Calculated properties

the gas-phase dissociative electron attachment e⁻ + GeH2Et2 → GeH2Et + C2H5⁻ was studied in B2GP-PLYP-D3(BJ)//ωB97X-D3(BJ) (remark: not checked against measurements), where its thermochemical threshold energy at 0 K equals 3.51 eV.
Within B2GP-PLYP-D3(BJ)//ωB97X-D3(BJ), the gas-phase dissociative ionization e⁻ + WMe6 → WMe5⁺ + CH3 + 2 e⁻ (remark: not checked against measurements) is found to have a thermochemical threshold energy at 0 K of 8.01 eV.
the reaction SnF$_{2}$(g) + e⁻ → SnF⁺(g) + F(g) + 2e⁻ was studied in r²SCAN-D4//ωB97X-D3(BJ) (remark: not checked against measurements), where its thermochemical threshold energy at 0 K equals 12.60 eV.
the gas-phase dissociative ionization e⁻ + YH(OMe)2 → YH(OMe)⁺ + OCH3 + 2 e⁻ was studied in PBE0-D3(BJ)//ωB97X-D3(BJ) (remark: not checked against measurements), where its thermochemical threshold energy at 0 K equals 10.43 eV.
Within r²SCAN-D4//ωB97X-D3(BJ), the gas-phase dissociative ionization e⁻ + GaMe(OAc) → GaMe + OAc⁺ (rearranged) + 2 e⁻ (remark: not checked against measurements) is found to have a thermochemical threshold energy at 0 K of 11.04 eV.
Within PBE0-D3(BJ)//ωB97X-D3(BJ), dissociative electron attachment to gas-phase InOCl yielding O⁻ and InCl (remark: not checked against measurements) is found to have a thermochemical threshold energy at 0 K of 0.70 eV.
Within ωB97M-V//ωB97X-D3(BJ), the gas-phase dissociative electron attachment e⁻ + V(OMe) → V⁻ + OCH3 (remark: not checked against measurements) is found to have a thermochemical threshold energy at 0 K of 3.25 eV.
the gas-phase ion-pair formation e⁻ + c-C4F8 → c-C4F7⁺ + F⁻ + e⁻ (parent molecule: octafluorocyclobutane) was studied in r²SCAN-D4//ωB97X-D3(BJ) (remark: not checked against measurements), where its thermochemical threshold energy at 0 K equals 11.57 eV.
the dissociative attachment of a free electron to SnCl(NH$_{2}$) (gas phase, products Sn(NH$_{2}$)⁻ and Cl) was studied in PBE0-D3(BJ)//ωB97X-D3(BJ) (remark: not checked against measurements), where its thermochemical threshold energy at 0 K equals 3.46 eV.
Within ωB97M-V//ωB97X-D3(BJ), the reaction RuH(PF$_{3}$)$_{3}$(g) + e⁻ → Ru(PF$_{3}$)$_{3}$⁺(g) + H(g) + 2e⁻ (remark: not checked against measurements) is found to have a thermochemical threshold energy at 0 K of 10.09 eV.
SH⁻ formation from BBr$_{2}$(SH) by gas-phase DEA with loss of neutral BBr$_{2}$ was studied in ωB97M-V//ωB97X-D3(BJ) (remark: not checked against measurements), where its thermochemical threshold energy at 0 K equals 2.26 eV.
the reaction SbCl$_{3}$(OH$_{2}$)(g) + e⁻ → SbCl$_{2}$(OH$_{2}$)⁺(g) + Cl(g) + 2e⁻ was studied in r²SCAN-D4//ωB97X-D3(BJ) (remark: not checked against measurements), where its thermochemical threshold energy at 0 K equals 10.62 eV.
Within PBE0-D3(BJ)//ωB97X-D3(BJ), the gas-phase ion-pair formation e⁻ + APTES → CH3CH2OSi(OCH2CH3)CH2CH2CH2NH2⁺ (rearranged) + OEt⁻ + e⁻ (parent molecule: (3-aminopropyl)triethoxysilane) (remark: not checked against measurements) is found to have a thermochemical threshold energy at 0 K of 7.10 eV.
the gas-phase ion-pair formation e⁻ + NbF5(PH3) → NbF5⁻ + PH3⁺ + e⁻ was studied in r²SCAN-D4//ωB97X-D3(BJ) (remark: not checked against measurements), where its thermochemical threshold energy at 0 K equals 8.61 eV.
the gas-phase dissociative ionization e⁻ + Rh(cod) → Rh + cod⁺ + 2 e⁻ (cod: 1,5-cyclooctadiene) was studied in r²SCAN-D4//ωB97X-D3(BJ) (remark: not checked against measurements; a ground state's spin is unsure; an atom's spin-orbit lowering may be too small), where its thermochemical threshold energy at 0 K equals 11.39 eV.
the gas-phase dissociative electron attachment e⁻ + EtPO3H2 → PO(OH)2 + C2H5⁻ (parent molecule: ethylphosphonic acid) was studied in B2GP-PLYP-D3(BJ)//ωB97X-D3(BJ) (remark: not checked against measurements), where its thermochemical threshold energy at 0 K equals 4.13 eV.
the gas-phase dissociative electron attachment e⁻ + Mo(CO)(CNMe) → Mo(CNMe)⁻ + CO (CNMe: methyl isocyanide) was studied in B2GP-PLYP-D3(BJ)//ωB97X-D3(BJ) (remark: not checked against measurements; a ground state's spin is unsure), where its thermochemical threshold energy at 0 K equals 1.22 eV.
the gas-phase reaction e + LuF$_{2}$ → LuF + F⁺ + 2e was studied in ωB97M-V//ωB97X-D3(BJ) (remark: not checked against measurements), where its thermochemical threshold energy at 0 K equals 23.07 eV.
the polar dissociation of an isolated MoH(CO) molecule to Mo(CO)⁺ and H⁻ by electron impact was studied in B2GP-PLYP-D3(BJ)//ωB97X-D3(BJ) (remark: not checked against measurements), where its thermochemical threshold energy at 0 K equals 8.52 eV.
Within B2GP-PLYP-D3(BJ)//ωB97X-D3(BJ), the gas-phase dissociative electron attachment e⁻ + TeH(NEtMe) → TeH⁻ + NEtMe (remark: not checked against measurements) is found to have a thermochemical threshold energy at 0 K of -0.29 eV.
Within r²SCAN-D4//ωB97X-D3(BJ), the gas-phase dissociative electron attachment e⁻ + Mg(vinyl)2 → Mg(vinyl) + C2H3⁻ (remark: not checked against measurements) is found to have a thermochemical threshold energy at 0 K of 2.30 eV.
the gas-phase dissociative electron attachment e⁻ + AlMe2(NEtMe) → AlMe(NEtMe)⁻ + CH3 was studied in ωB97M-V//ωB97X-D3(BJ) (remark: not checked against measurements), where its thermochemical threshold energy at 0 K equals 2.62 eV.
dissociative electron capture by Ge(NH$_{2}$) to form Ge + NH$_{2}$⁻ in the gas phase was studied in PBE0-D3(BJ)//ωB97X-D3(BJ) (remark: not checked against measurements; an atom's spin-orbit lowering may be too small), where its thermochemical threshold energy at 0 K equals 3.06 eV.
Within PBE0-D3(BJ)//ωB97X-D3(BJ), the gas-phase DEA pathway of SiCl$_{2}$(SH) with SiCl$_{2}$⁻ as the ionic fragment and SH as the neutral fragment (remark: not checked against measurements) is found to have a thermochemical threshold energy at 0 K of 0.89 eV.